{"compound": "ReMoP2", "space_group": "P-3m1", "system": "constrained to the MoHfP2 lattice", "method": "PBE", "mean nearest-neighbour distance [Å]": 2.544, "Re-site bond length averaged over the 6 nearest neighbours [Å]": 2.535}
{"compound": "Ni7FeMn6", "space_group": "P4/mmm", "system": "under biaxial strain of -4.5% in the (001) plane, other dimensions fixed", "method": "PBE", "mean nearest-neighbour distance [Å]": 2.442, "smallest first-neighbour distance of iron [Å]": 2.420, "distance from iron to the furthest atom in its first coordination sphere [Å]": 2.420}